DFT results

LiAg2CuCl4 (Pmn21) by r²SCAN shifted to the HSE06 gap => static index of refraction (electronic only) 1.81, ε_∞ 3.28, index of refraction n for 589 nm light 1.86, Δn (long-wavelength limit) 0.032, birefringence value (Δn) at λ = 589 nm 0.039, V_d 18
UCaBa2O6 (No. 14) by r²SCAN shifted to the HSE06 gap => static index of refraction (electronic only) 1.95, ε_∞ 3.80, index of refraction n for 589 nm light 1.99, Δn (long-wavelength limit) 0.016, birefringence value (Δn) at λ = 589 nm 0.017, V_d 36
FeAcSbO6 (No. 163) by r²SCAN+U shifted to the HSE06 gap => static index of refraction (electronic only) 2.21, ε_∞ 4.88, index of refraction n for 589 nm light 2.21, Δn (long-wavelength limit) 0.307, birefringence value (Δn) at λ = 589 nm 0.800, photon energy hν at the 1 per micron onset of direct absorption 1.55 eV
C8H9CuF8N4Sb (P4/nmm) by r²SCAN+rVV10 shifted to the HSE06 gap => static index of refraction (electronic only) 1.63, ε_∞ 2.67, index of refraction n for 589 nm light 1.66, Δn (long-wavelength limit) 0.072, birefringence value (Δn) at λ = 589 nm 0.072, V_d 33
CsPbB3F12 (No. 8) by r²SCAN shifted to the HSE06 gap => static index of refraction (electronic only) 1.42, ε_∞ 2.01, index of refraction n for 589 nm light 1.43, Δn (long-wavelength limit) 0.006, birefringence value (Δn) at λ = 589 nm 0.007, V_d 77
C12H8N4Nd2O14 (No. 15) by r²SCAN+rVV10 shifted to the HSE06 gap => static index of refraction (electronic only) 1.70, ε_∞ 2.89, index of refraction n for 589 nm light 1.74, Δn (long-wavelength limit) 0.218, birefringence value (Δn) at λ = 589 nm 0.241, V_d 28
ReTlKF6 (No. 163) by r²SCAN shifted to the HSE06 gap => static index of refraction (electronic only) 1.57, ε_∞ 2.48, index of refraction n for 589 nm light 1.59, Δn (long-wavelength limit) 0.014, birefringence value (Δn) at λ = 589 nm 0.014, V_d 43
NpHBr6 (No. 12) by r²SCAN+rVV10 shifted to the HSE06 gap => static index of refraction (electronic only) 2.16, ε_∞ 4.66, index of refraction n for 589 nm light 2.46, Δn (long-wavelength limit) 0.397, birefringence value (Δn) at λ = 589 nm 1.033, photon energy hν at the 1 per micron onset of direct absorption 1.79 eV
CrMn2SbO6 (No. 14) by r²SCAN+U shifted to the HSE06 gap => static index of refraction (electronic only) 2.08, ε_∞ 4.31, index of refraction n for 589 nm light 2.13, Δn (long-wavelength limit) 0.003, birefringence value (Δn) at λ = 589 nm 0.002, V_d 27
calcium manganate (No. 182) by r²SCAN+U shifted to the HSE06 gap => static index of refraction (electronic only) 2.09, ε_∞ 4.38, index of refraction n for 589 nm light 2.17, Δn (long-wavelength limit) 0.265, birefringence value (Δn) at λ = 589 nm 0.309, V_d 18
AcSF (No. 129) by r²SCAN shifted to the HSE06 gap => static index of refraction (electronic only) 2.16, ε_∞ 4.66, index of refraction n for 589 nm light 2.23, Δn (long-wavelength limit) 0.093, birefringence value (Δn) at λ = 589 nm 0.111, V_d 24
CsYTe4 (P4/nbm) by r²SCAN+rVV10 shifted to the HSE06 gap => static index of refraction (electronic only) 2.95, ε_∞ 8.72, index of refraction n for 589 nm light 3.99, Δn (long-wavelength limit) 0.818, birefringence value (Δn) at λ = 589 nm 1.855, photon energy hν at the 1 per micron onset of direct absorption 1.96 eV